Calculated properties

CuPt-ordered In0.5Ga0.5P
functional: r²SCAN with the gap of HSE06, with independent particles
n_max at 1550 nm: 3.07

Ti3Sn (Cmcm)
functional: r²SCAN+rVV10
maximum atomic magnetic moment μ_max: 0.71 μB
magnetization: 0.00 T
abs(P(EF)): 0.00 %
energy of the lowest non-ferromagnetic order relative to the ferromagnetic state: -8 meV per magnetic atom